Simulation summary

## amorphous InGaZnO4 (cooled at 270 K/ps), In atom (bonded to 5 O; to 6 O without the defect; 2.54 Å from the defect) at an O vacancy holding one H (charge +1; as H on metal; the missing O was bonded to 2 In and 2 Ga; nearest metals Ga at 1.8 Å, In at 2.1 Å, Ga at 2.3 Å, In at 2.5 Å and In at 3.6 Å)
r²SCAN results
remark: not checked against measurements; a learned potential made the glass; without the cell's charged background, about 0.2 eV higher per unit of positive charge; with the core hole its sign may differ
ΔE_B(In 1s, initial state) with respect to the pristine-film In average: 0.62 eV
initial-state chemical shift of the In 1s XPS binding energy from the same atom's defect-free value: 0.29 eV